When rhombohedral Ge3La8SSe4 in No. 166 is calculated with r²SCAN+rVV10, the La 5d contribution to N(EF) in states per eV per La atom is 0.40, the La 4f contribution to N(EF) in states per eV per La atom is 0.061, the Ge 4s contribution to N(EF) in states per eV per Ge atom is 0.001, the Ge 4p contribution to N(EF) in states per eV per Ge atom is 0.13, the Se 4p contribution to N(EF) in states per eV per Se atom is 0.047 and the S 3p contribution to N(EF) in states per eV per S atom is 0.030. When orthorhombic Cu3SiSr in No. 74 is calculated with r2SCAN, the Drude plasma energy ħΩ_p is 3.81 eV, the Fermi velocity vF (rms) is 5.63 ×10⁵ m/s, the ρ0λ product is 20.3 ×10⁻¹⁶ Ω m², the lowest plasma frequency ωp is 3.47 eV, the highest plasma frequency ωp in any direction is 4.35 eV and the figure of merit ρλ along the optimal transport axis is 16.4 ×10⁻¹⁶ Ω m². When triclinic O31Sr16Ti8 in No. 2 is calculated with r²SCAN+U, the dNN(Ti–O) is 1.86 angstrom and the dNN(Sr–O) is 2.46 angstrom. We ran r²SCAN with spin–orbit coupling on trigonal Ca5Nb4O15 in No. 164 and found that its r2SCAN Eg w/ SOC is 3.09 eV. When orthorhombic CoMgO4Pd in No. 74 is calculated with r²SCAN+U, the me* along a is 0.77 m_0, the electron m* (∥ b) is 0.78 m_0 and the me*[001] is 0.85 m_0. When triclinic Ag13Au2 in No. 2 is calculated with r2SCAN, the (ρλ)_max (worst transport axis) is 12.3 ×10⁻¹⁶ Ω m². We ran r²SCAN+rVV10 on orthorhombic S4Sn2Sr in No. 62 and found that its bulk modulus B0 is 40 GPa. When YRhSb2 in P4/nmm is calculated with r2SCAN, the R(450 nm) is 49 %, the R(550 nm) is 50 %, the R(633 nm) is 60 % and the R(650 nm) is 61 %. We ran r2SCAN on Ra2CuSi2O7 in P-421m and found that its magnitude of the Cu spin magnetic moment with spin-orbit coupling is 0.68 Bohr magnetons. We ran r2SCAN on tetragonal AgPt6Rh in No. 123 and found that its density of electronic states at εF is 0.96 per eV per atom. We ran r2SCAN on orthorhombic Al2CuGaHf3Rh2 in No. 38 and found that its Vzz at the Ga nucleus is -5.15 ×10²¹ V/m², its Ga-site field-gradient asymmetry parameter is 0.94, its Ga quadrupolar coupling magnitude is 21.3 MHz, its max. NQR freq. (Ga) is 12.1 MHz, its Vzz at the Al nucleus is -1.68 ×10²¹ V/m² and its Al-site field-gradient asymmetry parameter is 0.94. When Rb2Ag2GeSe4 in Fddd is calculated with r²SCAN+rVV10, the 4p orbital population per Rb atom (occupied states) is 6.0, the barycentre of the filled part of the Rb 4p band referenced to the valence band edge Ev is -10.47 eV, the 4d orbital population per Ag atom (occupied states) is 9.8, the barycentre of the filled part of the Ag 4d band referenced to the valence band edge Ev is -3.25 eV, the 4s orbital population per Ge atom (occupied states) is 1.3 and the barycentre of the filled part of the Ge 4s band referenced to the valence band edge Ev is -9.15 eV. When EuMoO4Cl in P-1 is calculated with r²SCAN shifted to the HSE06 gap, the refractive index at 589 nm for light polarized at 54° to b is 1.97, the refractive index at 589 nm for light polarized nearly perpendicular to the ab plane is 2.63 and the principal refractive index at 589 nm (35° from a) is 3.47. We ran r2SCAN on rhombohedral Cu2H8Ra3 in No. 166 and found that its Vzz at the Cu nucleus is -1.70 ×10²¹ V/m², its Cu-site field-gradient asymmetry parameter is 0.00, its Cu quadrupolar coupling magnitude is 9.02 MHz and its max. NQR freq. (Cu) is 4.51 MHz. When monoclinic FeO8P2Zn in No. 11 is calculated with r²SCAN+U, the elastic tensor component C44 is 42.1 GPa, the elastic tensor component C55 is 38.8 GPa, the elastic tensor component C66 is 16.5 GPa, the elastic tensor component C15 is 4.0 GPa, the elastic tensor component C25 is -0.1 GPa and the elastic tensor component C35 is 7.6 GPa. When triclinic C3H9Li2NO7S in No. 2 is calculated with r²SCAN+rVV10, the energy above hull (E_hull) is 60 meV per atom, the cohesive energy Ec is 4.34 eV per atom and the calculated density is 1.80 g cm⁻³. When hexagonal Ge3La7 in No. 186 is calculated with r2SCAN, the maximum sphere-projected spin moment is 0.30 Bohr magnetons, the mean spin-splitting energy over the uppermost 1 eV of the occupied bands is 0.011 eV, the average spin splitting within 1 eV above the conduction band minimum is 0.011 eV, the maximum spin polarisation of the current is 0.0 % and the energy of the lowest competing magnetic order relative to the lowest altermagnetic order is 47 meV per magnetic atom. When orthorhombic Ca2Pd3Sn4 in No. 64 is calculated with r2SCAN, the density of electronic states at εF is 0.40 per eV per atom. When Rb2CdNp3S8 in Cm is calculated with r²SCAN+rVV10 shifted to the HSE06 gap, the n(589 nm, E ⊥ ab) is 2.07, the refractive index n along [100] at λ = 589 nm is 2.44 and the refractive index at 589 nm for light polarized along b is 2.45. When monoclinic Mg3Se2Te in No. 9 is calculated with r²SCAN+rVV10, the G is 15.7 GPa, the E-modulus is 42.3 GPa, the Poisson's coefficient ν is 0.35, the calculated density is 3.51 g cm⁻³, the bulk modulus is 46.2 GPa and the Ranganathan–Ostoja-Starzewski anisotropy index is 1.2. When Zr20Ge13 in P2/m is calculated with r2SCAN, the (ρλ)_max (worst transport axis) is 43.8 ×10⁻¹⁶ Ω m². When triclinic CuO8S2Sr in No. 2 is calculated with r2SCAN, the elastic tensor component C24 is -2.4 GPa, the elastic tensor component C25 is -4.0 GPa, the elastic tensor component C26 is 2.5 GPa, the elastic tensor component C34 is -17.7 GPa, the elastic tensor component C35 is -6.3 GPa and the elastic tensor component C36 is 1.5 GPa. When LiVTeO6 in P-31c is calculated with r2SCAN, the electron effective mass is 1.10 m_0. We ran r2SCAN on stannite Cu2HgGeS4 in I-42m and found that its DOS effective mass md* of the conduction band is 0.091 m_0, its conduction-band effective DOS at 300 K is 6.9e+17 cm⁻³, its energy of the next conduction band above the lowest one is 1.95 eV, its mh* is 0.84 m_0, its hole DOS mass mdh is 1.5 m_0 and its effective density of states for holes at T = 300 K is 4.4e+19 cm⁻³.